Compound; Space group; Method; Result
Pd3Pt4In; C2/m; r2SCAN; "closest Pt–Pt contact distance 2.75 angstrom; closest Pd–Pd contact distance 2.78 angstrom; Pd–In nearest-neighbor distance 2.79 angstrom"
MoTaTi; Cmcm, orthorhombic; r2SCAN; "plasma frequency ω_p 4.95 eV; v_F,rms 4.00 ×10⁵ m/s; bulk resistivity × electron mean free path 8.84 ×10⁻¹⁶ Ω m²; lowest plasma frequency ω_p 3.61 eV; Drude plasma energy (maximum over directions) 5.68 eV; ρλ along the most favorable axis 6.45 ×10⁻¹⁶ Ω m²"
ZrNi2Te3; C2/m, monoclinic; r2SCAN; "number of electrons in occupied 5p states per Te atom 4.4; occupied Te 5p band centre relative to E_F -3.35 eV"
Ba4Y2Cu6O13; Fmmm; r2SCAN+U; "number of electrons in occupied 5p states per Ba atom 5.9; occupied Ba 5p band center relative to the valence band maximum -11.11 eV; number of electrons in occupied 4d states per Y atom 1.2; occupied Y 4d band center relative to the valence band maximum -3.26 eV; number of electrons in occupied 3d states per Cu atom 9.2; occupied Cu 3d band center relative to the valence band maximum -3.71 eV"
Tb4Fe3B6; C2/m; r2SCAN; "Tb 5d partial density of states at the Fermi level per eV per Tb atom 0.30; Fe 3d partial density of states at the Fermi level per eV per Fe atom 0.53; B 2p partial density of states at the Fermi level per eV per B atom 0.072"
C15H10KNO5; P21, monoclinic; r2SCAN+rVV10; atomic volume 9.6 Å^3/atom
PuBiLi2O6; R-3, rhombohedral; r2SCAN+U; "abs(C_Q) for Bi 141 MHz; Bi NQR frequency ν_NQR (highest line) 23.5 MHz; principal component of the electric field gradient at the oxygen site 6.49 ×10²¹ V/m²; η_Q(O) 0.17; abs(C_Q) for O 4.02 MHz; O NQR frequency ν_NQR (highest line) 1.20 MHz"
In3CuSc8; P63mc, hexagonal; r2SCAN; calculated band gap 0.00 eV
W2Nb; Fmmm, orthorhombic; r2SCAN; "Re(ε) at 633 nm -3.8; imaginary permittivity ε″ at 633 nm 24"
PtLaAs; P63/mmc, hexagonal; r2SCAN; "Pt–As nearest-neighbor distance 2.52 angstrom; La–Pt nearest-neighbor distance 3.25 angstrom"
ZrTeS2; P21/m, monoclinic; r2SCAN+rVV10; stiffness coefficient c46 -0.9 GPa
Au2CdO4; I41/a, tetragonal; r2SCAN; "conduction-band density-of-states effective mass 4.5 m_0; N_c at 300 K 2.4e+20 cm^-3; ΔE to next CB 0.52 eV; hole mass 2.1 m_0; effective hole mass for density of states calculations 2.1 m_0; valence band effective density of states N_v at 300 K 7.6e+19 cm^-3"